Computed values

tetragonal perovskite TiBaO3 | GGA-PBE (remark: doubtful: it includes the strain energy of another functional's geometry) | formation energy -3.1 eV per atom [experiment: formation enthalpy = -1659.8 kJ/mol (298 K)]
In2Ag in No. 160, uniaxially strained by -1.5% along [11-20] | GGA-PBE (remark: doubtful) | energy relative to the unstrained cell 0.012 meV/atom
sphalerite (ZnS), uniaxial [111] strain of +2%, laterally clamped | Stillinger-Weber (force field) | energy relative to the unstrained cell 2.480 meV/atom | uniaxial stress, positive in tension 1.986 GPa
SrBa3Te4 in No. 221, uniaxially strained by -2% along [110] | GGA-PBEsol | calculated smallest direct gap 1.399 eV
SiO2 in No. 40 | GGA-PBEsol | calculated band gap 5.7 eV [experiment: SiO2 (quartz, P3121): band gap = 9.0 eV (approximate)]
GaIn3Ag3Au in No. 38 | PET-OMat-S (machine-learned potential) (remark: without LO-TO splitting) | highest zone-center phonon frequency 154 cm⁻¹
TiO2 in No. 60, keeping the SnO2 lattice | GGA-PBEsol | mean distance to the nearest neighbour 1.882 Å | mean distance from the Ti site to its 6 nearest neighbours 2.086 Å
HfWSbP in Imm2, -1.2% biaxial strain in the (001) plane | PET-MAD-S 1.6 (machine-learned potential) | volume 19 Å³ per atom
TaGe in No. 194 | GGA-PBEsol | density of states within about 0.2 eV of the Fermi level 0.485 states/eV per atom
Rh3ScC in No. 221 | GGA-PBEsol | volume 13 Å³ per atom
Au3Mg in No. 221 | WC | density of states within about 0.2 eV of the Fermi level 0.324 states/eV per atom
FeNiSc2O6 in No. 146 | GGA-PBE | formation energy -2.2 eV per atom